Calculated properties

Calculations on Ti7In4 (R-3m) (+0.5% uniaxial strain along [0001]) with PBEsol yield an average lateral strain of -0.112 %. Calculations on AgCuZnSnSe4 (P1) with HSE06 yield a cell volume per atom of 25.0 A^3/atom. With TASK, we obtain for hexagonal lanthanum oxide (P-3m1) (+3.6% shear strain between [0001] and [1-100]) (remark: doubtful) an orientationally averaged effective hole mass (harmonic average) of 1.608 mₑ. Calculations on KRhF6 (R-3) with BEEF-vdW yield a cell volume per atom of 15.9 A^3/atom. Calculations on Mo16AgAu (C2/m) (-1.6% uniaxial strain along [100]) with HSE06 yield an average DOS within approximately ±0.4 eV of the Fermi level of 0.660 states/eV per atom. Calculations on wolframite-type nickel tungstate with LDA+U yield a total magnetic moment per atom of 0.33 Bohr magnetons per atom. With r²SCAN, we obtain for Cd2HgSe3 (P3m1) an incompressibility of 51 GPa. With HSE06+D3, we obtain for carbon dioxide (CO2) (Pbcn) an electron band mass of 0.71 mₑ. Calculations on Mg2CoSn (P63/mmc) (+1% biaxial strain in the (0001) plane, other dimensions held) with r²SCAN yield a computed band gap of 0.00 eV. Calculations on CrZn6Ga6 (C2/m) with MACE-MPA-0 (machine-learned potential) yield a ΔEf of 0.01 eV per atom. With vdW-DF-cx, we obtain for CaPbTe2 (P4/mmm) a cell volume per atom of 33.2 A^3/atom. Calculations on PbSnSSe (Pmm2) with TASK yield a computed band gap of 1.11 eV. Calculations on MgHg3Se2Te2 (Cmmm) with LDA yield a ΔEf of -0.28 eV per atom. Calculations on Cd3HgS4 (Pmm2) with HSE06 yield a cell length a of 4.177 Å, a b-axis length of 8.349 Å, a length of lattice vector c of 5.896 Å, a volumetric mass density of 5.379 g/cc and an average distance from each atom to its closest neighbor of 2.553 Å. With rVV10, we obtain for C6H14N4O6 (P21/c) (+4.5% biaxial strain in the (100) plane, other dimensions held) (remark: doubtful) an orientationally averaged effective hole mass (harmonic average) of 7.501 mₑ. With PBEsol, we obtain for Co2AuSn4 (R-3m) (at 10 GPa) an average DOS within approximately ±0.2 eV of the Fermi level of 0.446 states/eV per atom. Calculations on Ag3HfF7 (Cm) (+1.2% uniaxial strain along [100]) with r²SCAN yield a distance from silver to the furthest atom in its first coordination sphere of 2.989 Å and an average lateral strain of -0.576 %. Calculations on CaGa2AsPO7 (R3) with r²SCAN yield a cell volume per atom of 15.0 A^3/atom. With HSEsol, we obtain for SbBi3 (Im-3m) a computed band gap of 0.00 eV. With PBEsol, we obtain for ScCuOSe (R-3m) an electron band mass of 1.24 mₑ. With PBEsol, we obtain for Pb2Hf2ZrO8 (C2/m) (at 15 GPa) a threshold energy for strong absorption (10 per micrometer) of 3.692 eV, a reflectance at 589 nm of 17.97 %, a refractive index n (λ = 589 nm) of 2.472, a k (589 nm) of 0.000, a refractive index n (λ = 193 nm) of 2.541 and a k (193 nm) of 1.446. With WC, we obtain for Ba2SeH2 (I4/mmm) (+1.6% uniaxial strain along [100], other dimensions held) (remark: doubtful) an orientationally averaged effective hole mass (harmonic average) of 2.010 mₑ. With PBEsol, we obtain for BaCaMo2O8 (I-4) (remark: doubtful) an orientationally averaged effective hole mass (harmonic average) of 2.442 mₑ. With N12, we obtain for wurtzite zinc telluride (P63mc) an electron band mass of 0.09 mₑ. As measured, ZnTe (F-43m) has an electron mass of 0.12 m_e (average weighted mass).